Calculated properties

| Formula | Space group | Functional | Theoretical band gap [eV] |
|---|---|---|---|
| Rb3GdF6 | #5 | HSE | 7.89 |
| Ca12Bi4PN3 | #229 | HSE | 0.92 |
| LiSn2SbTe4 | P2/m | HSE | 0.00 |
| PtGaO4 | I41md | HSE | 0.21 |
| Ba4AgI2Br | #10 | HSE | 0.00 |
| RbIrOsO6 | Imma | HSE | 0.00 |
| Co2NiSb6 | #162 | r²SCAN | 0.00 |
| C10H15Cl2N3Zn | P-1 | HSE | 3.71 |
| Mg6AgSn | #123 | r²SCAN | 0.00 |
| TlAm2Cl6 | #162 | HSE | 0.00 |
| NaLiMnSe3 | #11 | r²SCAN | 0.00 |
| LaPu2H8 | Immm | HSE | 0.00 |
| La3BiTe2 | P-3m1 | HSE | 0.00 |
| BaAg2Cl6 | #71 | HSE | 0.00 |
| Ca2MgS3 | #164 | GW (G0W0@r2SCAN) | 4.59 |
| KMnMo2O8 | P-1 | HSE | 3.18 |
| KF2 | C2 | HSE | 4.35 |
| C12H15Br3 | P-1 | HSE | 4.02 |
| C4H8Br4STe | #2 | HSE | 2.68 |
| Rb3NaMn2Br9 | #164 | r2SCAN+U+rVV10 | 0.00 |
| CaLa2SnC | #123 | HSE | 0.00 |
| sodium azide | #12 | HSE | 5.35 |
| RbKTeO3 | #147 | HSE | 4.75 |
| RbTl2TiCl6 | #2 | r2SCAN+U+rVV10 | 1.64 |
| C9H10O4 | #1 | r2SCAN+rVV10 | 3.27 |
| C4H2Cl2O3 | #2 | HSE | 4.65 |
| chromium pentafluoride | #15 | HSE | 2.42 |
| Cs2NiP2S6 | #14 | HSE | 3.04 |
| K2Ti(O2)F4·H2O | #14 | HSE | 4.51 |
| Rb2MgCdAs2 | #115 | HSE | 1.19 |
| Sc2SbTe | #123 | r2SCAN+rVV10 | 0.00 |
| CaBeSi2O6 | #15 | HSE | 6.83 |